First-principles data

r²SCAN run on Mo in No. 229, unsupported (111) film with a thickness of 2.28 nm, made, 25 ML, T = 300 K, I ∥ [10-1], atomic-sphere projection finished: share of the ballistic conductance (layer 1 from the top) = 5.2 %, share of the ballistic conductance (layer 2 from the top) = 3.5 %, share of the ballistic conductance (layer 3 from the top) = 5.1 %, share of the ballistic conductance (layer 4 from the top) = 3.4 %, share of the ballistic conductance (layer 5 from the top) = 3.3 %, share of the ballistic conductance (layer 6 from the top) = 4.1 %
r²SCAN run on CoSi₂ in No. 225, unsupported (111) film with a thickness of 1.23 nm, made, conduction along [10-1] at 300 K, partitioned by atomic-sphere projection weights, slab of 12 atomic layers cleaved to leave Si 0.77 Å above the underlying Co plane on each face, ordered array of 8.2 O adatoms per nm² on the upper face finished: share of the ballistic conductance (on the adsorbed O) = 3.9 %, share of the ballistic conductance (layer 1 from the top, Si) = 2.7 %, share of the ballistic conductance (layer 2 from the top, Co) = 19.9 %, share of the ballistic conductance (layer 3 from the top, Si) = 2.8 %, share of the ballistic conductance (layer 4 from the top, Si) = 1.7 %, share of the ballistic conductance (layer 5 from the top, Co) = 16.3 %
r²SCAN run on TiAl in P4/mmm, free-standing 0.69 nm thick (111) film, indices of the four-atom cell, 3 atomic layers, 300 K, current along [1-10], by projection on atomic spheres (remark: magnetic here, unlike the bulk, perhaps spuriously; functionals differ widely on its moments) finished: share of the ballistic conductance (layer 1 from the top, Al/Ti) = 35.0 %, share of the ballistic conductance (layer 2 from the top, Al/Ti) = 30.0 %
r²SCAN run on Al3Sc in Pm-3m, free-standing 1.89 nm thick (111) film, 8 atomic layers, with 3.5 N atoms/nm² adsorbed in an ordered layer on the top face, 300 K, current along [10-1], by projection on atomic spheres finished: share of the ballistic conductance (on the adsorbed N) = 2.1 %, share of the ballistic conductance (layer 1 from the top, Al/Sc) = 9.7 %, share of the ballistic conductance (layer 2 from the top, Al/Sc) = 12.2 %, share of the ballistic conductance (layer 3 from the top, Al/Sc) = 11.4 %, share of the ballistic conductance (layer 4 from the top, Al/Sc) = 11.5 %, share of the ballistic conductance (layer 5 from the top, Al/Sc) = 10.7 %
r²SCAN run on TaAs in No. 109, unsupported (001) film with a thickness of 0.59 nm, made, 4-atomic-layer slab with different top and bottom surfaces, top terminated by Ta, at 300 K, in-plane transport along the less conducting <100> direction, site-projected within atomic spheres (remark: magnetic here, unlike the bulk, perhaps spuriously) finished: share of the ballistic conductance (layer 1 from the top, Ta) = 47.8 %, share of the ballistic conductance (layer 2 from the top, As) = 5.9 %, share of the ballistic conductance (layer 3 from the top, Ta) = 29.8 %, share of the ballistic conductance (layer 4 from the top, As) = 16.5 %
r²SCAN run on Nb in No. 229, unsupported (100) film with a thickness of 1.16 nm, made, 7 ML, T = 300 K, I ∥ [001], atomic-sphere projection finished: share of the ballistic conductance (layer 1 from the top) = 15.6 %, share of the ballistic conductance (layer 2 from the top) = 11.2 %, share of the ballistic conductance (layer 3 from the top) = 13.5 %, share of the ballistic conductance (layer 4 from the top) = 19.6 %
r²SCAN run on W in No. 229, free-standing wire, 0.8 nm across and running along [110],, 14-atom repeat unit, axial transport at 300 K, atomic-sphere projection (remark: magnetic here, unlike the bulk, perhaps spuriously; functionals differ widely on its moments; another spin state competes; the k-mesh may miscount a channel) finished: share of the ballistic conductance (on the undercoordinated atoms) = 96.0 %
r²SCAN run on PtAl in No. 198, free-standing wire, 1.2 nm across and running along [100],, 38-atom Al₁₉Pt₁₉ repeat unit, axial transport at 300 K, atomic-sphere projection finished: share of the ballistic conductance (on the undercoordinated atoms) = 70.0 %
r²SCAN run on PtSi in Pnma, free-standing 1.19 nm thick (001) film, 16 atomic layers, both faces Si-terminated and cut 0.66 Å above the next Pt layer, 300 K, current along [010], by projection on atomic spheres finished: share of the ballistic conductance (layer 1 from the top, Si) = 6.3 %, share of the ballistic conductance (layer 2 from the top, Pt) = 11.3 %, share of the ballistic conductance (layer 3 from the top, Pt) = 9.3 %, share of the ballistic conductance (layer 4 from the top, Si) = 2.8 %, share of the ballistic conductance (layer 5 from the top, Si) = 2.1 %, share of the ballistic conductance (layer 6 from the top, Pt) = 8.3 %
r²SCAN run on MoP in No. 187, unsupported (10-10) film with a thickness of 3.08 nm, made, 22 at. layers, dissimilar faces, top P-term., T = 300 K, I ∥ [0001], atomic-sphere-projected finished: share of the ballistic conductance (layer 19 from the top, P) = 0.5 %, share of the ballistic conductance (layer 20 from the top, Mo) = 5.0 %, share of the ballistic conductance (layer 21 from the top, P) = 0.6 %, share of the ballistic conductance (layer 22 from the top, Mo) = 10.9 %
r²SCAN run on NiAl in No. 221, free-standing wire, 0.79 nm across and running along [100],, 12-atom Al₆Ni₆ repeat unit, axial transport at 300 K, atomic-sphere projection (remark: magnetic here, unlike the bulk, perhaps spuriously; functionals differ widely on its moments; its moments gain little, and may vanish with more k-points) finished: share of the ballistic conductance (on the undercoordinated atoms) = 83.0 %
r²SCAN run on Mo₃Al in No. 223, unsupported (111) film with a thickness of 0.75 nm, made, 11-atomic-layer slab, Al termination on both surfaces, 300 K, current ∥ [10-1], atomic-sphere projection (remark: very sensitive to the Fermi level) finished: share of the ballistic conductance (layer 7 from the top, Al) = 0.2 %, share of the ballistic conductance (layer 8 from the top, Mo) = 13.5 %, share of the ballistic conductance (layer 9 from the top, Al) = 0.6 %, share of the ballistic conductance (layer 10 from the top, Mo) = 24.9 %, share of the ballistic conductance (layer 11 from the top, Al) = 0.8 %
r²SCAN run on CoSi in P213, free-standing 0.66 nm thick (100) film, 12 atomic layers, both faces Co/Si-terminated and cut 0.87 Å above the next Co/Si layer, with 5.2 O atoms/nm² adsorbed in an ordered layer on the top face, 300 K, current along the less conductive in-plane <100> axis, by projection on atomic spheres (remark: magnetic here, unlike the bulk, perhaps spuriously) finished: share of the ballistic conductance (layer 12 from the top, Co) = 16.0 %
r²SCAN run on NiSi2 in Fm-3m, free-standing 0.62 nm thick (111) film, 6 atomic layers, both faces Si-terminated and cut 0.78 Å above the next Ni layer, with 8 F atoms/nm² adsorbed in an ordered layer on the top face, 300 K, current along [10-1], by projection on atomic spheres finished: share of the ballistic conductance (layer 6 from the top, Si) = 10.1 %
r²SCAN run on NiSi in No. 62, unsupported (010) film with a thickness of 1.17 nm, made, thickness: 7 atomic layers, top-side adsorbate: ordered O at 3.5 atoms/nm², temperature: 300 K, transport direction: [100], partitioning: atomic-sphere projection finished: share of the ballistic conductance (on the adsorbed O) = 1.1 %, share of the ballistic conductance (layer 1 from the top, Ni/Si) = 14.1 %, share of the ballistic conductance (layer 2 from the top, Ni/Si) = 13.0 %, share of the ballistic conductance (layer 3 from the top, Ni/Si) = 13.1 %, share of the ballistic conductance (layer 4 from the top, Ni/Si) = 13.0 %, share of the ballistic conductance (layer 5 from the top, Ni/Si) = 12.9 %
r²SCAN run on RuAl in No. 221, free-standing wire, 0.8 nm across and running along [110],, 16-atom Al₈Ru₈ repeat unit, axial transport at 300 K, atomic-sphere projection (remark: magnetic here, unlike the bulk, perhaps spuriously) finished: share of the ballistic conductance (on the undercoordinated atoms) = 99.0 %
r²SCAN run on Ir in Fm-3m, free-standing 4.04 nm thick (100) film, 21 atomic layers, 300 K, current along [011], by projection on atomic spheres (remark: a lower magnetic state may have been missed) finished: share of the ballistic conductance (layer 7 from the top) = 4.9 %, share of the ballistic conductance (layer 8 from the top) = 4.8 %, share of the ballistic conductance (layer 9 from the top) = 4.7 %, share of the ballistic conductance (layer 10 from the top) = 4.7 %, share of the ballistic conductance (layer 11 from the top) = 4.9 %
r²SCAN run on RuSi in No. 221, unsupported (100) film with a thickness of 1.9 nm, made, 13-atomic-layer slab, Si termination on both surfaces, 300 K, current ∥ [010], atomic-sphere projection finished: share of the ballistic conductance (layer 7 from the top, Si) = 2.5 %
GGA-PBEsol run on Co in No. 225, unsupported (100) film with a thickness of 0.52 nm, made, 3 ML, T = 300 K, I ∥ [011], atomic-sphere projection finished: share of the ballistic conductance (layer 1 from the top) = 35.6 %, share of the ballistic conductance (layer 2 from the top) = 28.7 %
r²SCAN run on TiN in No. 225, unsupported (100) film with a thickness of 1.48 nm, made, 7 ML, T = 300 K, I ∥ [011], atomic-sphere projection finished: share of the ballistic conductance (layer 1 from the top, Ti/N) = 14.0 %, share of the ballistic conductance (layer 2 from the top, Ti/N) = 15.3 %, share of the ballistic conductance (layer 3 from the top, Ti/N) = 13.6 %, share of the ballistic conductance (layer 4 from the top, Ti/N) = 14.3 %
r²SCAN run on Ta in Im-3m, free-standing 0.7 nm thick (110) film, 3 atomic layers, 300 K, current along [1-1-1], by projection on atomic spheres finished: share of the ballistic conductance (layer 1 from the top) = 39.1 %, share of the ballistic conductance (layer 2 from the top) = 21.9 %
r²SCAN run on RhAl in No. 221, unsupported (100) film with a thickness of 3.13 nm, made, 21-atomic-layer slab, Al termination on both surfaces, 300 K, current ∥ [010], atomic-sphere projection (remark: magnetic here, unlike the bulk, perhaps spuriously) finished: share of the ballistic conductance (layer 7 from the top, Al) = 0.6 %, share of the ballistic conductance (layer 8 from the top, Rh) = 7.5 %, share of the ballistic conductance (layer 9 from the top, Al) = 0.7 %, share of the ballistic conductance (layer 10 from the top, Rh) = 7.5 %, share of the ballistic conductance (layer 11 from the top, Al) = 0.6 %
r²SCAN run on NbAs in I41md, free-standing 1.77 nm thick (001) film, 12 atomic layers, unlike faces with the top one Nb-terminated, 300 K, current along the more conductive in-plane <100> axis, by projection on atomic spheres (remark: magnetic here, unlike the bulk, perhaps spuriously) finished: share of the ballistic conductance (layer 1 from the top, Nb) = 23.8 %, share of the ballistic conductance (layer 2 from the top, As) = 1.8 %, share of the ballistic conductance (layer 3 from the top, Nb) = 12.7 %, share of the ballistic conductance (layer 4 from the top, As) = 1.5 %, share of the ballistic conductance (layer 5 from the top, Nb) = 10.3 %, share of the ballistic conductance (layer 6 from the top, As) = 2.0 %
r²SCAN run on Ag in No. 225, unsupported (111) film with a thickness of 4.98 nm, made, 21 ML, T = 300 K, I ∥ [10-1], atomic-sphere projection finished: share of the ballistic conductance (layer 7 from the top) = 4.8 %, share of the ballistic conductance (layer 8 from the top) = 4.8 %, share of the ballistic conductance (layer 9 from the top) = 4.8 %, share of the ballistic conductance (layer 10 from the top) = 4.8 %, share of the ballistic conductance (layer 11 from the top) = 4.8 %